First-principles data

With PBE0-D3(BJ)//ωB97X-D3(BJ), we obtain for the gas-phase dissociative ionization e⁻ + CoCp(vtms) → CoCp⁺ + SiMe3(vinyl) + 2 e⁻ (vtms: vinyltrimethylsilane) (remark: not checked against measurements) an Eth (thermochemical, 0 K) of 8.68 eV.
Calculations on gaseous MoCl3(NCMe)2 (name: bis(acetonitrile)trichloromolybdenum) with binary-encounter-Bethe (BEB) theory on G0W0 levels//ωB97X-D3(BJ) (remark: not checked against measurements) yield a total cross section for ionization by electron impact at 8 eV of 0.219 Å², a total cross section for ionization by electron impact at 10 eV of 0.918 Å², a total cross section for ionization by electron impact at 12 eV of 3.12 Å², a total cross section for ionization by electron impact at 15 eV of 7.43 Å², a total cross section for ionization by electron impact at 20 eV of 14.3 Å² and a total cross section for ionization by electron impact at 30 eV of 23.7 Å².
Calculations on one B atom on suspended 1H-WS₂ monolayer with a closest-spaced top–bottom pair of S vacancies with rev-vdW-DF2 on r2SCAN+rVV10 geometries (remark: barely checked against measurements) yield an atomic binding energy at the strongest binding site (free-atom reference, exothermic positive) of 5.24 eV and a change in adsorption energy from the pristine sheet to the deepest site, negative if more strongly bound of -3.20 eV.
Calculations on the product complex of the gas-phase protolysis NiCp2 + HBr → NiCpBr + CpH (in the S = 1 spin state) with r2SCAN-D4//ωB97X-D3(BJ) (remark: not checked against measurements) yield a 298 K enthalpy referenced to the isolated reactants of -35.9 kJ/mol.
With TASK on r2SCAN geometries, we obtain for tin-doped InAlP₂ (P-4m2) with [Sn_In] = 1.4×10²¹ cm⁻³ (12.5% of that sublattice) (periodically doped ordered alloy, neutral impurities, r2SCAN cell parameters from before doping, excluding SOC) (remark: not checked against measurements; the band edge that is followed isn't the host's outermost in this method) a computed bandgap of the undoped material of 2.574 eV.
With r2SCAN+rVV10, we obtain for wurtzite-type AlN with beryllium substituted on 12.5% and hafnium on 12.5% of the cation sites (σ = 0, Al₃₆Be₆Hf₆N₄₈ SQS (one configuration), homogeneous P reversal, wurtzite → h-BN-like → inverted wurtzite) a transition-state cell volume normalised by the number of cation sites of 20.20 Å^3, a c/a ratio in the transition-state geometry of 1.291 and a computed VBM–CBM gap (at the transition state) of 1.82 eV.
With PBEsol on HSE06 geometries, we obtain for a Si dangling bond (backed by two Si and one O) with B in place of the Si (charge 0; 1.1 Å into the Si from the interface; nearest its centre are B at 0.0 Å, O at 1.3 Å and Si at 2.0 Å) in a stack of HfO2 on Si(001) (remark: atoms' shifts narrowly missed their lab check; one small model of the interface) a defect-induced O 1s BE shift in the initial-state approximation (one atom, 1.3 Å from the defect center) of 0.57 eV, a defect-induced Si 2p BE shift in the initial-state approximation (one atom, 2.0 Å from the defect center) of -0.04 eV, a defect-induced Si 2p BE shift in the initial-state approximation (one atom, 2.1 Å from the defect center) of -0.02 eV, a defect-induced Si 2p BE shift in the initial-state approximation (one atom, 2.9 Å from the defect center) of 0.16 eV, a mean initial-state Si 2p core-level shift (CLS) in binding energy due to the defect for 2 atoms at 3.2 Å from its centre of 0.01 eV and a mean initial-state Si 2p core-level shift (CLS) in binding energy due to the defect for 3 atoms at 3.7 Å from its centre of -0.04 eV.
With r2SCAN molecular dynamics, we obtain for one impact of a neutral 5 eV Cl atom on Si(100)-(2×1), with one F on each dimer atom (incident along the normal, aimed at a point 0.1 Å from the highest Si atom, on a line that passes 0.59 Å from F 1.5 Å above the top and 0.10 Å from Si at the top, slab at 0 K, depths below the host's highest atom, negative above it) (remark: one trajectory, not a mean) an instantaneous separation r between the projectile and its nearest neighbour at 90.1 fs of 2.11 angstrom, an instantaneous separation r between the projectile and its nearest neighbour at 118 fs of 2.09 angstrom, an instantaneous separation r between the projectile and its nearest neighbour at 197.8 fs of 2.07 angstrom, an instantaneous separation r between the projectile and its nearest neighbour at 239.4 fs of 2.14 angstrom, an instantaneous separation r between the projectile and its nearest neighbour at 279.4 fs of 2.04 angstrom and an instantaneous separation r between the projectile and its nearest neighbour at 360.5 fs of 2.09 angstrom.
With transition-state theory with Eckart tunneling on ωB97M-V//ωB97X-D3(BJ), we obtain for the gas-phase reaction CrO₂Cl₂ + (CH₃)₃CNH₂ → CrO₂((CH₃)₃CNH)Cl + HCl (remark: this method missed its lab check on rates) a log₁₀ reaction probability per collision (100 °C, high-pressure limit) of -11.7, a log₁₀ reaction probability per collision (200 °C, high-pressure limit) of -10.5, a log₁₀ reaction probability per collision (300 °C, high-pressure limit) of -9.8 and a log₁₀ reaction probability per collision (400 °C, high-pressure limit) of -9.2.
With PBEsol ΔSCF on r2SCAN geometries, we obtain for the sulfur-gallium pair (S_{O}–Gaᵢ) in monoclinic Ga₂O₃ (charge +3, on the Ga site with 4 O at 1.84 to 1.87 Å and the O site with 3 Ga at 1.84 to 1.94 Å, atom: Ga with 4 O at 1.75 to 1.90 Å and 1 Ga at 2.60 Å, part of the defect) (remark: such values missed their lab check, which had only other elements) a Ga 2p XPS chemical shift vs. the mean of all gallium sites in the defect-free crystal of 1.65 eV.
With r2SCAN meta-GGA, we obtain for the boron-nitrogen pair (B_{Al}–Nᵢ) in AlN (charge +2, Cs symmetry, local vibrational mode: the highest of 5, shared by the defect's N and B) a harmonic frequency ω of 1342 cm^-1, a harmonic LVM frequency for ¹⁰B instead of ¹¹B at the defect B site of 1367 cm^-1 and a harmonic LVM frequency (defect nitrogen as ¹⁵N instead of ¹⁴N) of 1317 cm^-1.
With HISS + transition-state theory with a kT/h prefactor, we obtain for an O vacancy near the interface of monoclinic HfO2(001) on amorphous SiO2 (0.6 Å into the amorphous SiO2 from interface 1, total charge +2, reaction: H in the O vacancy + H on a nearby anion → the vacancy + H2) (remark: one path at one site in one model; not checked against measurements) a common logarithm of the forward rate coefficient in s⁻¹, with zero-point correction, at 125 °C of 6.4, a common logarithm of the forward rate coefficient in s⁻¹, with zero-point correction, at 400 °C of 9.3, a log10(k_rev/s⁻¹) with zero-point energy correction at 125 °C of -5.5 and a log10(k_rev/s⁻¹) with zero-point energy correction at 400 °C of 2.3.
Calculations on the band of the O-H stretch of hydrogen-bonded OH bonded to Si (the higher in wavenumber of 2 such; one mode per cell) at the reacting site before the step O-H* + SiMe3(OMe) → O-SiMe2(OMe)* + CH4 on amorphous SiO2 with 4.1 OH per nm² (1.5 nm² cell) with r2SCAN+rVV10 (remark: one small patch, and a learned potential made the glass) yield an avg. bond length (stretching bonds) of 0.972 angstrom, an interatomic force constant along the bond axis, from the Cartesian Hessian of 44.3 eV/Å² and a H···O H-bond distance of 1.89 angstrom.
With rev-vdW-DF2, we obtain for OH* → H* + O* on Al-terminated NiAl(100) an O-H bond length in the transition state (breaking bond) of 1.42 angstrom, a magnitude of the imaginary frequency at the transition state in the rigid-slab approximation of 1405 cm^-1, a q_ads(TS), net Bader charge of -1.81 e and a change in forward activation energy on including zero-point energy of -0.19 eV.
Calculations on As_Mo point defect in suspended monolayer 2H-MoS₂ with rev-vdW-DF2 (remark: not checked against measurements) yield a formation energy when neutral (from solid As and bcc Mo) of 5.53 eV.
With r2SCAN on HSE06 geometries, we obtain for the lanthanum-vacancy pair (LaZr–VO) in zircon (ZrSiO₄) (charge -2, spin 1/2, about Cs symmetry, nucleus: Zr with 7 O at 2.13 to 2.32 Å, with the most spin) (remark: hardly checked against measurements for such a metal; the orbital term is left out, and may be large; the isotropic part lacks core polarization; in a test radical the isotropic part was over 25% off the all-electron value) an axial hyperfine parameter b of ⁹¹Zr (defined by A∥ = a + 2b) of -16.7 MHz.